First-principles data

With r2SCAN+rVV10, we obtain for triclinic C<sub>6</sub>H<sub>3</sub>CsN<sub>2</sub>O<sub>6</sub> (P-1, no. 2) a calculated direct gap E<sub>g</sub>^dir of 1.73 eV.
With HSE06, we obtain for monoclinic Ag<sub>2</sub>Mg(SeO<sub>3</sub>)<sub>2</sub> (C2/m, no. 12) a calculated direct gap E<sub>g</sub>^dir of 3.63 eV and a calculated E<sub>g</sub> (with SOC) of 3.61 eV.
With r2SCAN, we obtain for cubic Ta<sub>3</sub>FeAl<sub>2</sub>C (Fd-3m, no. 227) an electron occupation of the 5d subshell per tantalum atom of 4.0, a barycentre of the filled part of the Ta 5d band referenced to the Fermi energy of -2.92 eV, an electron occupation of the 3d subshell per iron atom of 6.9, a barycentre of the filled part of the Fe 3d band referenced to the Fermi energy of -2.16 eV, an electron occupation of the 3p subshell per aluminum atom of 2.5 and a barycentre of the filled part of the Al 3p band referenced to the Fermi energy of -3.49 eV.
Calculations on TiCu2 (I4/mmm) with r2SCAN yield a bare plasma frequency ω<sub>pl</sub> of 2.88 eV, a √⟨v_F²⟩ of 3.70 ×10⁵ m/s, an electrical resistivity times electron MFP of 22.4 ×10⁻¹⁶ Ω m², a plasma frequency along the direction where it is lowest of 2.05 eV, a plasma frequency along the direction where it is highest of 3.21 eV and a ρ<sub>0λ</sub> along the best axis of 17.6 ×10⁻¹⁶ Ω m².